Simulation summary

Task: estimate the harmonic transition-state theory on r2SCAN+rVV10//rev-vdW-DF2 result for the reaction SiClF2* → SiF2* + Cl* on Si-terminated Mo5Si3(110) (remark: the same calculation in rev-vdW-DF2 missed its lab check on barriers).
Answer: log10(kf/s⁻¹) at 200 °C 9.3, log10(kf/s⁻¹) at 300 °C 9.9, log10(kf/s⁻¹) at 400 °C 10.4 and base-10 logarithm of the per-site reverse rate constant in s⁻¹ at 300 °C and unit coverages 4.2

Q: What does harmonic transition-state theory on optB88-vdW//rev-vdW-DF2 give for the reaction Ru(C2H5)F4* + H* → RuF4* + C2H6* on Ru(0001) (remark: the same calculation in rev-vdW-DF2 missed its lab check on barriers; only an estimate, as no saddle converged)?
A: The log10 of the forward reaction rate per site in s⁻¹ at unit coverages and 200 °C is 3.0, the log10 of the forward reaction rate per site in s⁻¹ at unit coverages and 300 °C is 4.9, the log10 of the forward reaction rate per site in s⁻¹ at unit coverages and 400 °C is 6.2 and the base-10 logarithm of the per-site reverse rate constant in s⁻¹ at 300 °C and unit coverages is 3.8.

Q: What does harmonic transition-state theory on RPBE//rev-vdW-DF2 give for the elementary step SiH₂F* → SiHF* + H* over the silicon-terminated (021) facet of C49-phase TiSi₂ (axis convention a < c < b) (remark: the surface itself rearranges)?
A: The log10(kf/s⁻¹) at 200 °C is 7.6, the log10(kf/s⁻¹) at 300 °C is 8.5, the log10(kf/s⁻¹) at 400 °C is 9.1 and the base-10 logarithm of the per-site reverse rate constant in s⁻¹ at 300 °C and unit coverages is 6.5.

Q: What does harmonic transition-state theory on RPBE//rev-vdW-DF2 give for WBr* + H* → W* + HBr* on W(110) (remark: a lower minimum lies just before the saddle)?
A: The log10 of the forward reaction rate per site in s⁻¹ at unit coverages and 200 °C is -16.0, the log10 of the forward reaction rate per site in s⁻¹ at unit coverages and 300 °C is -10.8 and the log10 of the forward reaction rate per site in s⁻¹ at unit coverages and 400 °C is -7.1.

Task: estimate the harmonic transition-state theory on optB88-vdW//rev-vdW-DF2 result for the reaction cyclo[CCCHCHCH]* → cyclo[CCCCHCH]* + H* on Al-terminated RuAl(100) (remark: the same calculation in rev-vdW-DF2 missed its lab check on barriers).
Answer: log10(kf/s⁻¹) at 200 °C -10.1, log10(kf/s⁻¹) at 300 °C -5.9, log10(kf/s⁻¹) at 400 °C -3.0 and base-10 logarithm of the per-site reverse rate constant in s⁻¹ at 300 °C and unit coverages 3.9

Q: What does harmonic transition-state theory on r2SCAN+rVV10//rev-vdW-DF2 give for the reaction Ti(N(CH3)2)2Cl* → Ti(N(CH3)2)2* + Cl* on Al-terminated Al3Ti(110) (remark: the same calculation in rev-vdW-DF2 missed its lab check on barriers; may include the slab's own magnetism)?
A: The log10(kf/s⁻¹) at 200 °C is 9.0, the log10(kf/s⁻¹) at 300 °C is 9.7, the log10(kf/s⁻¹) at 400 °C is 10.2 and the base-10 logarithm of the per-site reverse rate constant in s⁻¹ at 300 °C and unit coverages is 11.5.

Task: estimate the harmonic transition-state theory on r2SCAN+rVV10//rev-vdW-DF2 result for the reaction SiH3Cl* → SiH3* + Cl* on Si-terminated ZrSi2(021) (axes c < a < b) (remark: the same calculation in rev-vdW-DF2 missed its lab check on barriers; DFT didn't follow the whole path).
Answer: log10(kf/s⁻¹) at 200 °C 10.6, log10(kf/s⁻¹) at 300 °C 10.8, log10(kf/s⁻¹) at 400 °C 11.0, base-10 logarithm of the per-site reverse rate constant in s⁻¹ at 300 °C and unit coverages -3.6 and common logarithm of the reaction probability per molecule striking the surface from the gas at 300 °C -1.0

Q: What does harmonic transition-state theory on optB88-vdW//rev-vdW-DF2 give for the loss of one H atom from adsorbed CH₃CH₂CH to the Co/Si-terminated CoSi(100) surface, leaving CH₃CH₂C* and H* (remark: the same calculation in rev-vdW-DF2 missed its lab check on barriers)?
A: The log10(kf/s⁻¹) at 200 °C is 7.1, the log10(kf/s⁻¹) at 300 °C is 8.2, the log10(kf/s⁻¹) at 400 °C is 9.0 and the base-10 logarithm of the per-site reverse rate constant in s⁻¹ at 300 °C and unit coverages is 9.6.

Task: estimate the harmonic transition-state theory on RPBE//rev-vdW-DF2 result for CCHCH₂CCCH₂CH₂CO* + O* -> CCHCHCCCH₂CH₂CO* + OH* on Ir (211).
Answer: log10 of the forward reaction rate per site in s⁻¹ at unit coverages and 200 °C -1.0, log10 of the forward reaction rate per site in s⁻¹ at unit coverages and 300 °C 1.4, log10 of the forward reaction rate per site in s⁻¹ at unit coverages and 400 °C 3.1 and base-10 logarithm of the per-site reverse rate constant in s⁻¹ at 300 °C and unit coverages -2.6

Q: What does harmonic transition-state theory on optB88-vdW//rev-vdW-DF2 give for CH₃C(CH₃)NC(CH₃)(O)O* → CH₃C(CH₃)NC(CH₃)O* + O* on Cu(111) (remark: the same calculation in rev-vdW-DF2 missed its lab check on barriers)?
A: The log10(kf/s⁻¹) at 200 °C is 10.4, the log10(kf/s⁻¹) at 300 °C is 10.9, the log10(kf/s⁻¹) at 400 °C is 11.3 and the base-10 logarithm of the per-site reverse rate constant in s⁻¹ at 300 °C and unit coverages is 11.1.

Task: estimate the harmonic transition-state theory on optB88-vdW//rev-vdW-DF2 result for decomposition of adsorbed CH₂CN to adsorbed CH₂ and adsorbed CN on Ni/Si-terminated NiSi(111) (remark: the same calculation in rev-vdW-DF2 missed its lab check on barriers).
Answer: log10(kf/s⁻¹) at 200 °C -7.6, log10(kf/s⁻¹) at 300 °C -4.0, log10(kf/s⁻¹) at 400 °C -1.4 and base-10 logarithm of the per-site reverse rate constant in s⁻¹ at 300 °C and unit coverages -2.6

Task: estimate the harmonic transition-state theory on optB88-vdW//rev-vdW-DF2 result for the elementary step SiH₃SiH₂SiH₂* → SiH₂SiH₂* + SiH₃* on the Ru/Si-terminated (110) surface of RuSi in the CsCl structure type (remark: the same calculation in rev-vdW-DF2 missed its lab check on barriers; an adsorbate has partly split; the saddle has no imaginary mode on a rigid slab; an earlier saddle may be higher; further bonds break past the saddle).
Answer: log10(kf/s⁻¹) at 200 °C -0.1, log10(kf/s⁻¹) at 300 °C 2.1 and log10(kf/s⁻¹) at 400 °C 3.6